First-principles data

With DFT-r2SCAN, we obtain for CaMg2Au2Zn2 [R-3m] a nearest neighbours (Au–Zn) of 2.60 Å, a nearest neighbours (Mg–Au) of 2.78 Å and a nearest neighbours (Ca–Zn) of 3.25 Å. With DFT-r2SCAN, we obtain for orthorhombic CsLiBaF4 [Cmcm] an energy above hull of 59 meV/atom, a cohesive energy of 4.58 eV/atom and a density of 4.93 g/cm³. Calculations on tetragonal Mn2FePt9 [P4/mmm] with DFT-r2SCAN yield a sizes of spin moments (with spin-orbit coupling, Mn) of 4.06 μB, a sizes of spin moments (with spin-orbit coupling, Fe) of 3.56 μB, a sizes of spin moments (with spin-orbit coupling, Pt) of 0.27 μB and a net spin moment (with spin-orbit coupling) of 13.85 μB per formula unit. Calculations on tetragonal Zr4NiSn [P4/mcc] with DFT-r2SCAN yield a magnetisation of 0.009 T and a spin polarisation at Fermi level of 0.0 %.